Simulation summary

Task: estimate the rev-vdW-DF2//r2SCAN+rVV10 result for the reaction La* + 3 F* + 2 Hacac(g) → La vacancy + LaF(acac)2(g) + 2 HF(g) at a top La atom (originally bonded to 9 F) on LaF3(0001) (1.33 nm^2 surface supercell) (remark: r2SCAN+rVV10 missed its lab check on which materials etch).
Answer: net reaction energy per atom removed 4.84 eV

Q: What does DFT-r2SCAN give for an O atom (neighbours Zn at 1.87 Å (which has 3 O), In at 2.15 Å (5 O), In at 2.16 Å (4 O), Zn at 2.40 Å (5 O); 3.57 Å from the defect) at an O vacancy (charge +1; the missing O was bonded to 1 In, 1 Ga and 1 Zn; nearest metals In at 2.0 Å, Zn at 2.0 Å, Ga at 2.6 Å, Ga at 3.2 Å and In at 3.8 Å) in a-InGaZnO4 model prepared by cooling at 3 K/ps (remark: a learned potential made the glass; it may ionize in a larger cell; this form is never the stable one in HSE06)?
A: The s-channel spin population in the atom's projector augmented-wave sphere is 0.005 electrons and the on-site p spin magnetisation within the PAW radius is 0.024 electrons.

Q: What does r2SCAN+rVV10 on rev-vdW-DF2 geometries give for an ordered monolayer of the thiol C8H18S (R-SH → RS* + ½ H2, R = octyl) on bare Co(0001) (3.81 molecules per nm², 1 per cell) (remark: not checked against measurements; uncertain by about 0.2 μB)?
A: The change in spin moment of the ferromagnetic slab upon adsorption is 0.1 μB per molecule.

Task: estimate the rev-vdW-DF2//r2SCAN+rVV10 result for the reaction O-H* + Ru(EtCp)2 → O-Ru(EtCp)* + EtCpH (Ru(EtCp)2 = bis(ethylcyclopentadienyl)ruthenium) at a full inhibitor layer of (dimethylamino)trimethylsilane (bound by SiMe3(NMe2) + H* → SiC3H9* + C2H7N; 2.8 per nm²) on a-SiO2 with a surface OH coverage of 4.1 per nm² (simulation cell cross-section 1.45 nm²) (remark: not checked against measurements; a higher saddle may lie on the way; an unconfirmed saddle; one patch of a glass that a learned potential made; the slab has a lower form).
Answer: transition-state level, with the zero of energy at the separated reactants 3.68 eV and activation barrier relative to the adsorbed state 4.23 eV

Q: What does HISS give for the complex formed by a F interstitial defect and a H interstitial defect in monoclinic HfO2 (No. 14) (total magnetization (μB): 1 for q = +1, 0 for q = 0) (remark: the host also self-traps holes; such values missed their lab check)?
A: The vertical optical ionization energy, hole to the valence band, initial charge state +1 is 3.24 eV.

Q: What does optB88-vdW//rev-vdW-DF2 give for HF adsorbed on Si/Ti-terminated C54-TiSi2(131) (axes a < b < c) (remark: the same calculation in rev-vdW-DF2 missed its lab check)?
A: The adsorption energy (negative values indicate binding) is -0.82 eV.

Task: estimate the HSE06 ΔSCF result for a Si atom (bonded to 1 H at 1.49 Å and 3 Si at 2.27 to 2.33 Å; 1.2 Å into the Si from the interface) in a stack of Si(001)–SiO2 interface model 2 (remark: atoms' shifts narrowly missed their lab check; one small model of the interface; the frozen core made Si's shifts 12% too large in test molecules).
Answer: ΔEB(Si 2p) referenced to the average line position inside the silicon -0.01 eV

Task: estimate the DFT-r2SCAN result for the Σ93 (825)[11-2] symmetric tilt grain boundary in fcc Ir (remark: this method missed its lab check).
Answer: grain-boundary energy γGB 1.845 J m⁻² and Vxs/A 0.36 Å

Q: What does harmonic transition-state theory on optB88-vdW//rev-vdW-DF2 give for the reaction CH3CO* → CH3C* + O* on Mo(111) (remark: the same calculation in rev-vdW-DF2 missed its lab check on barriers)?
A: The lg(k_fwd/s⁻¹) at 200 °C is 9.1, the lg(k_fwd/s⁻¹) at 300 °C is 9.8, the lg(k_fwd/s⁻¹) at 400 °C is 10.3 and the base-10 logarithm of the per-site reverse rate constant in s⁻¹ at 300 °C and unit coverages is -1.2.

Task: estimate the LAK on r2SCAN geometries result for an O atom (bonded to 1 In and 2 Ga; 3.94 Å from the defect) at interstitial H (charge +1; as a hydroxyl; nearest metals Ga at 2.3 Å, In at 2.5 Å, Ga at 2.7 Å, Ga at 2.8 Å and In at 3.1 Å) in a-InGaO (In:Ga = 1:2) (remark: such values missed their lab check; a learned potential made the glass).
Answer: ¹⁷O NMR quadrupolar coupling parameter C_Q 6.09 MHz

Q: What does DFT-r2SCAN give for an In atom (bonded to 5 O; 3.57 Å from the defect) at an O vacancy holding one H (charge -1; as H on metal; the missing O was bonded to 2 Ga and 1 Zn; nearest metals Zn at 1.9 Å, Ga at 2.0 Å, Ga at 2.7 Å, Ga at 3.2 Å and In at 3.4 Å) in amorphous phase of In-Ga-Zn-O with 1:3:2 cation stoichiometry (remark: such values missed their lab check, which had only other elements; a learned potential made the glass; metals trap two of the electrons, and in HSE06 such forms are almost never as stable as charge +1)?
A: The ¹¹⁵In NMR quadrupolar coupling parameter C_Q is 179 MHz and the quadrupolar asymmetry parameter ηQ is 0.85.

Task: estimate the optB88-vdW//r2SCAN+rVV10 result for the reaction RuO4 → RuO3* + O* at a full inhibitor layer of N,N-dimethylaniline (bound by PhNMe2 → C8H10N* + ½ H2; 2.2 per nm²) on bare TiN(100) surface (simulation cell cross-section 1.78 nm²) (remark: not checked against measurements; an unconfirmed saddle; its electronic state is in doubt).
Answer: transition-state level, with the zero of energy at the separated reactants -4.79 eV and ΔE‡ shift of the TS level by the inhibitor (inhibited − uninhibited, best site on each) 1.28 eV

Q: What does ωB97M-V without VV10//ωB97X-D3(BJ) give for gaseous InH(OH) (name: hydrido(hydroxo)indium)?
A: The μ is 2.11 D.

Q: What does HSEsol give for Ge on Hf's site in HfSiO4 (I41/amd) (in its lowest form at each charge) (remark: not checked against measurements)?
A: The relaxation volume of the defect with charge 0 is -8.6 Å^3, the slope of the defect formation energy versus biaxial strain in the (001) plane (tensile positive) for charge state 0 is 325 meV/%, the strain derivative of the defect formation energy for uniaxial stress along [100] (tensile strain positive), charge state 0, minimum over defect orientations is 134 meV/% and the dE_f/dε for uniaxial stress ∥ [100] (ε > 0 in tension, q = 0, max. over orientations) is 173 meV/%.

Task: estimate the transition-state theory on HSE06-D3(BJ)//r2SCAN+rVV10 result for the reaction N-H* + Ru(tmm)(CO)3 → N-Ru(CO)3(tmm·H)* (Ru(tmm)(CO)3 = tricarbonyl(trimethylenemethane)ruthenium) at a full inhibitor layer of HCOOH (bound by HCOOH + NH2* → CHO2* + NH3; 4.3 per nm²), less one molecule per cell, on a-Si3N4 slab terminated by NH2 (4.3 nm⁻²) and NH (4.3 nm⁻²) (A = 1.16 nm², P = 10 Pa) (remark: not checked against measurements; from a constrained structure, not a true saddle; its edge-sharing tetrahedra may be unusually reactive; one patch of a glass that a learned potential made; the slab has a lower form; the true top may be higher; with estimated vibrations).
Answer: decadic logarithm of the rate coefficient in s⁻¹ for reaction out of the adsorbed state at 250 °C -0.4

Task: estimate the DFT-PBEsol result for wurtzite InN.
Answer: d(In–N) for the 4 closest N atoms 2.16 Å

Task: estimate the DFT-r2SCAN result for La-substituted wurtzite Al0.75Sc0.25N (8.33% cation-site substitution) (film orientation (0001), biaxial strain 0%, one Al32Sc12La4N48 SQS, switching path: uniform, via layered hexagonal) (remark: the same calculation in r2SCAN+rVV10 missed its lab check; real films switch at far lower fields).
Answer: homogeneous-switching coercive field from the path's steepest slope, forward 29.6 MV/cm and intrinsic coercive field from max. dE/dP along the path, backward switching 28.3 MV/cm

Q: What does rev-vdW-DF2//r2SCAN+rVV10 give for the reaction BuSH → SBu* + H* (by S-H scission, on the surface's metal atoms; BuSH = butanethiol) on Ru(0001)-(2×2)-O (0.25 ML, hcp sites) (simulation cell cross-section 1.01 nm²) (remark: not checked against measurements)?
A: The reaction energy from the separated reactants to the adsorbed products, with the surface annealed is -2.22 eV.

Q: What does PBE0-D3(BJ) on r2SCAN+rVV10 geometries give for the reaction La-O + H2O → La-OH + H-O of one molecule with one La-O bond in amorphous La2Si2O7 (at one 2.64 Å bond picked as typical, with the attacked La bonded to 8 O, and the leaving O to 1 Si and 3 La at angles of 94°, 98° and 113° to the bond) (remark: the same calculation in r2SCAN+rVV10 missed its lab check on reaction energies; a learned potential made the glass; other bonds change too; the search is unsure in glasses with a metal; the attacked bond doesn't fully break)?
A: The product-state energy with the free molecule plus empty glass as the zero of energy (negative = more stable) is -0.23 eV.

Q: What does transition-state theory on rev-vdW-DF2//r2SCAN+rVV10 give for the reaction OH* + aniline → NHPh* + H2O on Si(100)-(2×1):OH,H (one pair per dimer, OH confined to one side of the dimer row) (A = 1.18 nm², P = 10 Pa) (remark: this method missed its lab check on sticking probabilities; with estimated vibrations)?
A: The log10 of the net rate per site in s⁻¹ at 150 °C, ignoring competing reactions is -10.6, the log10 of the net rate per site in s⁻¹ at 250 °C, ignoring competing reactions is -8.9, the log10 of the net rate per site in s⁻¹ at 350 °C, ignoring competing reactions is -7.7 and the log10 of the net rate per site in s⁻¹ at 450 °C, ignoring competing reactions is -6.9.

Task: estimate the PBE0-D3(BJ)//ωB97X-D3(BJ) result for the gas-phase dissociative electron attachment e⁻ + Al(vinyl) → Al⁻ + C2H3 (remark: not checked against measurements).
Answer: 0 K thermochemical limit for the reaction 2.79 eV

Task: estimate the DFT-HSE06 result for Al-site C in wurtzite AlN (No. 186) (charge 0, spin 1/2, about Cs symmetry, nucleus: Al with 4 N at 1.85 to 1.99 Å, 3.06 Å from the atom with the most spin, mean of 2 alike) (remark: the isotropic part lacks core polarization).
Answer: ²⁷Al isotropic hyperfine coupling constant 14.8 MHz and ²⁷Al anisotropic hyperfine constant b (A∥ = a + 2b) 1.42 MHz

Q: What does rev-vdW-DF2 give for the band of the O-H stretch of weakly hydrogen-bonded OH bonded to two Al (one mode per cell) at the reacting site after the step O-H* + O-HfCl3* → (O)2HfCl2* + HCl (earlier: HfCl4 binds at O-H and loses Cl as HCl) on hydroxyl-covered (0001) face of alpha-Al2O3 with 15.3 bridged OH groups/nm² (supercell cross-section 1.4 nm²) (remark: the product may have lower forms)?
A: The bond length averaged over the stretching bonds is 0.981 Å.

Q: What does DFT-HSE06 give for Ti on Zr's site in monoclinic ZrO2 (P21/c) (charge -2, spin 1, about C1 symmetry, nucleus: O with 3 Zr at 2.11 to 2.20 Å and 1 Ti at 2.26 Å, 2.26 Å from the atom with the most spin)?
A: The isotropic hyperfine parameter a for ¹⁷O is 1.96 MHz, the anisotropic ¹⁷O hyperfine coupling constant b (A∥ = a + 2b) is -0.87 MHz, the nuclear quadrupole coupling constant of ¹⁷O is -0.62 MHz, the electric field gradient asymmetry parameter is 0.53, the integrated spin magnetization in the atom's Voronoi volume is 0.036 electrons and the net s-electron spin within the atom's projector augmented-wave sphere is -0.001 electrons.